monoclinic Sr2PtCl8 in C2/m by r2SCAN+rVV10 → effective electron mass in the c direction 0.50 m_e, electron effective mass along the b axis 0.59 m_e